First-principles data

Calculations on GaMn in R-3m with r2SCAN yield an E<sub>f</sub> of -0.15 eV atom⁻¹.

With HSE06, we obtain for a Pb<sub>As</sub> center in PdAsO<sub>4</sub> in I4<sub>1</sub>md (1 in 6) a density of electronic states g(E) within roughly 0.4 eV on either side of the Fermi level of 0.171 states/eV per atom.

With r2SCAN, we obtain for the (11-20) surface of PbSnSe2 in R-3m (6.4 Å film) a nearest-neighbor distance averaged over all atoms of 2.781 angstrom, a film thickness measured between the outermost atomic centers of 4.318 angstrom and a shortest interatomic distance of 2.692 angstrom.

Calculations on a SnNbTi<sub>2</sub>(1 1 0) slab in Ama2 (4.3 Å film) with r2SCAN yield a work function of 3.92 eV.

With r²SCAN+SOC, we obtain for a Zr<sub>U</sub> center in Th3P4-type U<sub>3</sub>Sb<sub>4</sub> (1 in 12) (remark: doubtful: the moment doesn't fit the electron count, so bands are partly filled on this k-mesh) a cell spin magnetic moment of 22.98 μ_B, a highest spin magnetic moment among all atomic sites of 2.135 μ_B and a maximum magnitude of the site-projected orbital moment of 1.432 μ_B.

With B3PW91, we obtain for a Si<sub>As</sub> center in SrLi<sub>4</sub>As<sub>2</sub> in R-3m (1 in 14) (remark: doubtful) a cell spin magnetic moment of 1 μ_B and a highest spin magnetic moment among all atomic sites of 0.130 μ_B.

Calculations on Cr2AuSe4 in Fd-3m with r2SCAN yield a density of electronic states g(E) within roughly 0.4 eV on either side of the Fermi level of 0.337 states/eV per atom, a spin polarization around the Fermi energy of 37.15 %, a Hill-averaged shear modulus G<sub>H</sub> of 19.38 GPa, an E<sub>Hill</sub> of 53.79 GPa, a c<sub>11</sub> of 99.14 GPa and a c<sub>12</sub> of 70.18 GPa.

Calculations on an ordered PbS<sub>0.5</sub>Se<sub>0.5</sub>(1 0 0) slab in Fmmm (10.6 Å film) with BEEF-vdW yield a conduction band minimum below the vacuum level of 4.48 eV.

Calculations on a Cd<sub>Ta</sub> center in trirutile-type Ta<sub>2</sub>MgO<sub>6</sub> (1 in 8) with r²SCAN+D3(BJ)-ATM (remark: doubtful: the moment doesn't fit the electron count, so bands are partly filled on this k-mesh) yield a cell spin magnetic moment of 2.78 μ_B and a highest spin magnetic moment among all atomic sites of 0.338 μ_B.

Calculations on a CuPdYLa(1 1 0) slab in F-43m (10.0 Å film) with optPBE-vdW yield a work function of 3.11 eV.

Calculations on an ordered Ga<sub>0.5</sub>Al<sub>0.5</sub>N(1 0 0) slab in Pca2<sub>1</sub> (5.4 Å film) with LDA yield an ionisation energy of 5.92 eV.

With r²SCAN+D3(BJ), we obtain for a neutral V<sub>Sn</sub> center (next to 2 S and 4 Se) in Sn<sub>3</sub>HfS<sub>6</sub>Se<sub>2</sub> in Pm (24-atom cell, from the pure elements) (remark: doubtful) a defect formation enthalpy ΔH<sub>f</sub> of 4.10 eV.